First-principles data

According to HISS, a defect pair of substitutional gold and lithium in an interstitial position in diamond cubic Si (#227) (N↑ − N↓ equivalent to 2 μB at q = 0 and 1 μB at q = -1) (remark: the spin is unsure; this method missed its lab check) has a trap level Et − Ev (0/−1) of 0.91 eV and a trap depth Ec − Et (0/−1) of 0.51 eV.

According to GGA-PBEsol, interstitial B at the coincidence interface of tetragonal MoSi2(110) with Ti(0001) (one solute atom per 0.71 nm², matched at 4:9 surface cells, rotated by 0.1°, Ti strained by 2.8% and 2.5%) (remark: not checked against measurements; an idealized interface, with no sites tried inside the Ti; a lower, rearranged form isn't counted) has a segregation energy at the most stable site, relative to an interstitial site in bulk MoSi2 (negative = favourable) of -2.14 eV.

According to r2SCAN on PBEsol geometries, randomly placed interstitial C atoms in CoSi2 (#225) (2.9 per 100 lattice sites, begun near sites of Co, with those atoms pushed between the sites instead) has a ΔE per interstitial, started instead from the MLIP-selected site of 0.19 eV and an energy difference per interstitial, starting on the DFT-searched site instead of the original site of 0.06 eV.

At the rev-vdW-DF2 level, H transfer to the surface (SiH2I2* → SiHI2* + H*) on the Si-terminated (112) slab of tetragonal MoSi2 with a preadsorbed Br layer of 6.5 atoms nm⁻² (1.24 nm² of surface per periodic cell) (remark: the layer has a lower arrangement that the search missed; the surface itself rearranges; the layer rearranges into a higher form than its reference, and a lower one may exist) shows a silicon-hydrogen distance in the activated complex (bond being broken) of 2.03 Å, a magnitude of the TS imaginary frequency with the slab atoms held fixed of 535 cm-1, a transition-state net Bader charge of the adsorbate of -0.31 e and a ZPE correction to Ea,fwd of -0.10 eV.

At the optB88-vdW//rev-vdW-DF2 level, the H-transfer step from adsorbed CHCCCHO to the Ir(100) surface, CHCCCHO* → CHCCCO* + H* (remark: the same calculation in rev-vdW-DF2 missed its lab check) shows an ETS − EIS, with the adsorbed reactant as initial state of 0.67 eV.

At the HSE06 on r2SCAN geometries level, an In atom (bonded to 6 O; 3.06 Å from the defect) at interstitial H (charge -1; as a hydroxyl; nearest metals In at 2.7 Å, In at 2.8 Å, In at 2.8 Å, In at 3.0 Å and In at 3.0 Å) in amorphous In-Ga-Zn-O (In:Ga:Zn = 10:1:1) (remark: such values missed their lab check, which had only other elements; a learned potential made the glass; metals trap two of the electrons, and in HSE06 such forms are almost never as stable as charge +1; includes a lasting rearrangement of the glass) shows a quadrupole coupling constant C_Q of ¹¹⁵In of 196 MHz.

According to PBEsol on HSE06 geometries, a defect pair of a cadmium atom occupying a gallium lattice site and an iron atom occupying a gallium lattice site in alpha-GaN (charge 0, spin 2, about C1 symmetry, nucleus: Fe with 4 N at 1.85 to 1.96 Å, part of the defect and with the most spin) (remark: transition-metal guests' couplings missed their lab check; the orbital term is left out, and may be large) has an isotropic component of the ⁵⁷Fe A tensor of -11.3 MHz and a ⁵⁷Fe dipolar hyperfine parameter A_dip (A∥ = A_iso + 2A_dip) of 3.03 MHz.

According to r2SCAN-D4//ωB97X-D3(BJ), the gas-phase dissociative ionization e⁻ + TaCl4(hfac) → TaCl4⁺ + hfac + 2 e⁻ (hfac: hexafluoroacetylacetonato) (remark: not checked against measurements) has a thermodynamic threshold (T = 0 K) of 11.33 eV.

According to PBEsol at r2SCAN's lattice, a defect pair of antisite arsenic on the gallium sublattice and a beryllium atom occupying a gallium lattice site in zinc-blende GaAs (#216) (charge state +1, Cs symmetry) has an average Be–As bond length (4 bonds of the defect Be, 64-site supercell, single k-point) of 2.283 Å.

At the r2SCAN molecular dynamics level, the recoil ejection of MgCl from the surface of clean MgO(100) after replacing O with 2 Cl at 0.7 nm⁻² (single trajectory, E_recoil = 15.18 eV, MgCl with its bridging ligands kicked collectively along the outward normal, 4 Mg–O + 3 Cl–Mg bonds to the surface, Mg depth 2.45 Å below the top atom, cell area 1.41 nm², 0 K) shows an E_kin,⊥(MgCl) at t = 68.51 fs of 3.27 eV, an E_kin,⊥(MgCl) at t = 85.85 fs of 2.09 eV, an E_kin,⊥(MgCl) at t = 106.07 fs of 1.30 eV and an E_kin,⊥(MgCl) at t = 135.38 fs of 0.77 eV.

According to r2SCAN molecular dynamics, the recoil ejection of SiHCl2 from the surface of H-terminated Si0.5Ge0.5(100)-(2×1) (one H per dimer atom) after addition of 4.9 HCl per nm² (recoil: 2.918 eV to whole SiHCl2, direction: outward normal, surface attachment: 1 Si-Ge bond, depth of group's Si below highest atom: 2.42 Å, cell: 1.22 nm², temperature: 0 K, one trajectory) (remark: may be off, as the trajectory didn't conserve energy well) has a maximum attractive force on the departing SiHCl2 of 1.67 eV/Å, a vertical displacement of SiHCl2 at maximum force of 0.790 Å, an ejection angle from the surface normal as the SiHCl2 clears the surface of 21 °, an E_trans,∥(SiHCl2) on clearing the surface of 0.00 eV, a rotational and vibrational kinetic energy of SiHCl2 on leaving the surface of 0.02 eV and a kinetic energy of the substrate when the SiHCl2 group clears the surface of 0.29 eV.

According to DD-RSH-CAM, a platinum atom occupying a barium lattice site in tetragonal perovskite BaTiO3 (remark: the perfect host is probably unstable at 0 K) has a nearest-neighbour Pt–O distance, charge state +6 of 1.91 Å, a Pt dopant offset from the lattice site at q = +6 of 0.95 Å, a nearest-neighbour Pt–O distance, charge state +5 of 1.92 Å, a Pt dopant offset from the lattice site at q = +5 of 0.92 Å, a nearest-neighbour Pt–O distance, charge state +1 of 1.91 Å and a Pt dopant offset from the lattice site at q = +1 of 1.44 Å.

At the r²SCAN level, an O atom (bonded to 1 In, 1 Ga and 2 Zn; 3.52 Å from the defect) at interstitial H (charge -1; as a hydroxyl; nearest metals Ga at 2.4 Å, Zn at 2.4 Å, In at 2.5 Å, In at 2.8 Å and Ga at 3.3 Å) in a-InGaZnO4 (cooling rate 3 K/ps) (remark: such values missed their lab check; a learned potential made the glass; it may ionize in a larger cell; metals trap two of the electrons, and in HSE06 such forms are almost never as stable as charge +1; includes a lasting rearrangement of the glass) shows a ¹⁷O quadrupole coupling constant (C_Q) of -2.97 MHz and an electric field gradient asymmetry parameter of 0.89.

At the r2SCAN ΔSCF on r2SCAN+rVV10 geometries level, a Ge atom (in GeH3; bonded to 3 H, and to 3 Co of the surface) of the adsorbed product of the step GeH4 → GeH3* + H* on clean Co(0001) (adsorbate coverage of 1.19 per nm²) (remark: its lab check passed, but had no case like this; a 3p hole stands in for the 3d one; the product may have lower forms) shows an EB(Ge 3d5/2) (EF = 0, calibrated to one experimental line) of 29.13 eV.

At the r²SCAN level, an O atom (bonded to 3 In and 1 Zn; 2.98 Å from the defect) at an O vacancy (charge +2; the missing O was bonded to 1 In and 2 Ga; nearest metals Ga at 1.7 Å, In at 2.3 Å, Ga at 2.9 Å, Ga at 3.0 Å and In at 3.5 Å) in amorphous In-Ga-Zn-O (In:Ga:Zn = 3:2:1) (remark: such values missed their lab check; a learned potential made the glass; the sign means little, as η is near 1) shows a ¹⁷O quadrupole coupling constant (C_Q) of -1.92 MHz and an electric field gradient asymmetry parameter of 0.90.

According to r2SCAN with a full core hole, a hydroxyl's O at interstitial H (charge +1) in amorphous In-Ga-Zn-O (In:Ga:Zn = 1:3:6) (remark: such values missed their lab check; a learned potential made the glass; some sites aren't minima in HSE06; some sites include a lasting rearrangement of the glass) has an O K-edge onset (σ = 0.25 Mb, 1 eV broadening, calibrated to expt. ZnO peak, avg. of 31 sites) of 533.64 eV, a lowest O K-edge XAS onset energy among 31 sites (at a cross section of 0.25 Mb, broadened by 1 eV, aligned to the experimental ZnO peak) of 533.03 eV, a highest O K-edge XAS onset energy among 31 sites (at a cross section of 0.25 Mb, broadened by 1 eV, aligned to the experimental ZnO peak) of 534.21 eV, a 1σ scatter of the O K-edge XAS onset over 31 sites of 0.35 eV, an O K-edge XANES onset at 0.25 Mb (mean of the 7 sites with 1 Ga and 1 Zn nearest neighbours, broadened by 1 eV, energy scale aligned to the measured ZnO peak) of 533.60 eV and an O K-edge XANES onset at 0.25 Mb (mean of the 3 sites with 1 Ga and 2 Zn nearest neighbours, broadened by 1 eV, energy scale aligned to the measured ZnO peak) of 534.00 eV.

According to rev-vdW-DF2, NH* → H* + N* on NH-precovered Ru(10-15) (8.9 NH/nm²) (1.35 nm² of surface per periodic cell) (remark: this method missed its lab check on clean surfaces' barriers; the layer rearranges into a higher form than its reference, and a lower one may exist) has an ETS − EIS, with the adsorbed reactant as initial state of 0.90 eV, a reverse Ea relative to isolated adsorbed products of 0.90 eV and a ΔEa,app (covered − clean), with gas-phase reference states of 0.73 eV.

At the r2SCAN+rVV10 level, CaTiO3 perovskite, Ca site shared with 1 Bi and 1 K per 8 formula units (energetically lowest arrangement found, zero-stress geometry, Pmm2, pseudocubic a ≤ b ≤ c (a shortest, c longest)) (remark: not checked against measurements; functionals give different space groups) shows a unit cell parameter a of 3.805 Å, a lattice parameter b of 3.844 Å, a lattice parameter c of 3.904 Å and a formula-unit volume of 57.09 Å3.

According to transition-state theory on RPBE with PBEsol's prefactor, an isolated Hf adatom at the A-type step (square microfacet) of Rh(111) (remark: the same calculation in r2SCAN+rVV10 missed its lab check on barriers) has a per-path rate constant for interlayer hopping down the step at 25 °C of 0.00084 s⁻¹, a per-path rate constant for interlayer hopping down the step at 100 °C of 1.0 s⁻¹, a per-path rate constant for interlayer hopping down the step at 250 °C of 3200 s⁻¹ and a per-path rate constant for interlayer hopping down the step at 400 °C of 280000 s⁻¹.

At the r2SCAN+rVV10 level, the reaction PH3(g) → PH2* + H* (dissociative adsorption; PH2 goes to the Al atom and H to the N atom) at two top atoms that face each other across a trough (bare Al and bare N) on clean (10-10) AlN (calculated in a cell of 1.23 square nanometers) shows a ZPE correction to the activation energy relative to the adsorbed state of -0.10 eV, a ZPE contribution to the barrier height measured from the separated reactants of -0.01 eV, a zero-point correction to the adsorption energy of the unreacted molecule of 0.09 eV and a zero-point correction to the reaction energy from the separated reactants to the product of 0.09 eV.

At the r2SCAN+rVV10 level, a Si dangling bond with three Si back-bonds in the near-interface region of Si(001) covered by HfSiO4 (0.5 Å into the Si from interface 2, the lower (001) face of Si against HfSiO4, total charge 0, reaction: Si• + H2O → Si-OH + H) (remark: one path at one site in one model; the released atom ends up bonded, not free; an end point may not be fully relaxed; more than one step, with one saddle converged; the path dips below its start; not checked against measurements) shows an activation barrier in the forward direction of 0.85 eV.

According to RPBE on r2SCAN geometries, a calcium atom occupying a silicon lattice site in NiSi (#62) (remark: not checked against measurements) has a solution energy of Ca relative to bulk Ca and bulk Si of 1.65 eV.

At the rev-vdW-DF2 level, interstitial H beneath the Ni-terminated (100) surface of δ-Ni2Si (lattice axes b < a < c, H coverage 9.6 nm⁻² (5 atoms per cell), most weakly bound adatom in its most stable site between 2.15 and 4.3 Å deep, other adatoms remaining on the surface) shows a maximum host displacement Δr_max due to all H atoms in the cell of 0.25 Å and a substrate deformation energy per supercell caused by all its H atoms of 0.44 eV.

According to rev-vdW-DF2, free-standing 1T-ZrSe2 monolayer with Nb at the Zr site (remark: depends on the cell's size; such values missed their lab check) has a trap level Et − Ev (0/−1) of 0.48 eV, a trap depth Ec − Et (0/−1) of -0.03 eV and an ε(0/-1) vs. vacuum of -5.28 eV.